First-principles data

compound & space group & method & result \\
\hline
Au$_2$HfPd$_6$ & C2/m & DFT (r2SCAN) & nearest-neighbour bond length d(Hf–Pd) 2.74 angstrom; d$_{NN}$(Pd–Pd) 2.74 angstrom; nearest-neighbour bond length d(Pd–Au) 2.76 angstrom \\
CrFeNb & Imma & r2SCAN+SOC & magnetocrystalline anisotropy constant 0.54 MJ/m³; magnetic anisotropy ΔE 0.093 meV per magnetic atom \\
Ag$_2$AlSbSe$_4$ & P1 & r2SCAN+SOC & spin splitting of the valence band 88 meV; SOC-induced conduction-band spin splitting 20 meV; coefficient α of the linear-in-k spin splitting in the conduction band 0.27 eV Å \\
CaCuGaLaO$_5$ & Cm & DFT (r2SCAN) & mean atomic spin moment of copper including its induced spin density 0.64 Bohr magnetons \\
Ni2FeO4 & Fd-3m & r2SCAN+U & N(E$_F$) 0.37 per eV per atom \\
BiCs$_2$F$_6$Tl & Fm$\bar{3}$m & hybrid DFT (HSE06) & computed E$_{gap}$ 3.90 eV \\
CuIrSn$_4$ & I4/mcm & DFT (r2SCAN) & unscreened free-electron (Drude) plasma energy 2.48 eV; lowest bare plasma energy over all polarisations 2.05 eV; first (lowest) plasmon energy 14.24 eV; solar absorptivity of the opaque material 40 %; luminous transmittance T$_{lum}$ for a 10 nm thin film 13 %; hyperbolic spectral bandwidth Δ(ħω) 0.00 eV \\
SrInGa2 & Pnma & DFT (r2SCAN) & Ga 4p electron count per atom (filled states) 2.5; centroid of the occupied Ga 4p PDOS (E$_F$ = 0) -2.63 eV \\